Simulation summary

Q: What does PBE0-D3(BJ) on r2SCAN+rVV10 geometries give for one He atom in a-Si4O5N2 (bottleneck of one cell, ring = 6 Si + 3 N + 3 O, d(bottleneck center–nearest atom) = 2.04 Å in the unperturbed host, guest–host d_min = 2.27 Å for He···O) (remark: not checked against measurements; a learned potential made the glass)?
A: The barrier to permeation (highest point of the easiest path through the glass, relative to the free gas) is 0.32 eV and the barrier to diffusion (highest point of the easiest path through the glass, relative to the lowest site) is 0.37 eV.

Task: estimate the PBE0-D3(BJ) result for the gas-phase reaction Li(MeCp) → Li + MeCp (remark: not checked against measurements).
Answer: bond dissociation enthalpy at 298 K 329.9 kJ/mol and reaction entropy at 298 K and 1 bar 138 J/(mol K)

Task: estimate the rev-vdW-DF2 result for solid C10H24Cl2GeN6 (SMILES CN(C)C(=[N][Ge]([Cl])([Cl])[N]=C(N(C)C)N(C)C)N(C)C) (molecular crystal, space group P21/c, Z = 4 in the primitive cell).
Answer: density 1.465 g/cm³ and lattice constant along the unique axis 11.439 Å

Task: estimate the PBEsol on r2SCAN geometries result for an extra Al atom in amorphous NbN (relaxed from the largest voids, mean over sites) (remark: not checked against measurements; a learned potential made the glass; the glass settled further at some sites).
Answer: solution energy (against bulk Al) -0.30 eV

Task: estimate the PBE0-D3(BJ) result for gaseous SiH3(OiPr).
Answer: shortest Si-H distance (centre to ligand) 1.480 Å, longest Si-H distance (centre to ligand) 1.490 Å, Si-O distance (centre to ligand) 1.640 Å, intrinsic atomic orbital charge on the central Si 0.90 e and Bader charge on the central Si 2.87 e

Q: What does rev-vdW-DF2 give for an ordered monolayer of the phosphonic acid C6H7O3P (R-PO(OH)2 → RPO3H* + H*, R = phenyl, H* on a surface anion) on clean (111) facet of Cu2O (remark: this kind of calculation missed its lab check; a non-stoichiometric surface may be more stable; at one density or more, not every molecule is bonded to the surface; at one density or more, protons moved, so the layer isn't quite the equation's product; at one density or more, includes a rearrangement of the surface)?
A: The packing density with the lowest energy per molecule (out of 3.23 and 4.84) is 3.23 molecules/nm².

Q: What does HSE06 ΔSCF give for an O atom (bonded to 2 Si at 1.64 to 1.68 Å with an angle of 143°; 5.7 Å from the defect's centre; 0.1 Å into the Si0.75Ge0.25 from the Si0.75Ge0.25/SiO2 interface at the channel's upper face) at interstitial H (charge -1; 1.4 Å into the amorphous SiO2 from the Si0.75Ge0.25/SiO2 interface at the channel's upper face) in a stack of HfO2/SiO2 on strained Si0.75Ge0.25(001) with the in-plane lattice constant of Si (remark: atoms' shifts narrowly missed their lab check; one small model of the interface; the alloy is an ordered stand-in)?
A: The core-level O 1s binding-energy shift (relative to the same atom without the defect) is -0.39 eV.

Task: estimate the ωB97M-V/SMD//B3LYP-D4 result for aqueous-phase Si–O bond scission in the SiO2 model cluster SiF3-OSiH3 by H2O with the assistance of ethylenediamine (EDA) (3 additional explicit water molecules, 1 M etchant, associative mechanism) (remark: this method missed its lab check; no saddle was found, so a constrained structure stands in for it; in ωB97M-V/SMD it lies below a neighboring minimum, so is no barrier from that side).
Answer: Gibbs energy of the first transition state relative to the separated reactants (Si-O forms and H transfer, 25 °C) 28.0 kJ/mol

Q: What does DD-PBE0 on HSE06 geometries give for a defect pair of zinc on the gallium site and zinc on the gallium site (Zn_{Ga}–Zn_{Ga}) in IGZO (P2/m, monoclinic) (Ga and Zn ordered in rows, charge -1, spin 1/2, about Cs symmetry, nucleus: O with 1 Ga at 1.88 Å and 2 Zn at 1.94 to 1.97 Å, 2.81 Å from the atom with the most spin, mean of 2 alike)?
A: The isotropic ¹⁷O hyperfine coupling a is -5.03 MHz, the axial ¹⁷O hyperfine coupling b (A∥ = a + 2b) is -6.36 MHz, the quadrupole coupling eQVzz/h of ¹⁷O is 3.93 MHz and the net spin on the atom (in its Voronoi cell) is 0.034 electrons.

Q: What does ωB97M-V/SMD//B3LYP-D4 with 12 explicit outer waters give for the aqueous ligand substitution [Zr(OH)4(H2O)2] + HNO2 → [Zr(NO2)(OH)3(H2O)2] + H2O (ligand, in any protonation state: nitrite) (remark: not checked against measurements, and ωB97M-V/SMD's mean absolute error on binding constants is 1.8 log units)?
A: The log10 of the equilibrium constant at 25 °C is 4.5 and the standard Gibbs energy of reaction at 25 °C is -25.9 kJ/mol.

Q: What does PBE0-D3(BJ)//ωB97X-D3(BJ) give for the gas-phase reaction NH3 + SiF(OSiH3)3 → HF + Si(NH2)(OSiH3)3 (second reactant: a molecular model of a fluoride; surface modeled: silica) (remark: not checked against measurements)?
A: The activation enthalpy at 298 K (from separated reactants, singlet path) is 84.6 kJ/mol.

Task: estimate the r2SCAN+rVV10 result for bis(cyclopentadienyl)ruthenium adsorbed on W (110), bare (A = 1.13 nm² per cell) (remark: crowded by its periodic images; the adsorbed molecule has a nearly broken bond).
Answer: shortest distance from the molecule's Ru to the surface's W 2.32 Å, shortest distance from the molecule's C to the surface's W 2.19 Å, elongation of the molecule's most stretched Ru-C bond on adsorption 83 % and net Bader charge of the adsorbed molecule -2.45 e